Simulation summary

* Zr2WOs3(10-14) surface (space group R-3m): r2SCAN surface energy γ 2.81 J/m²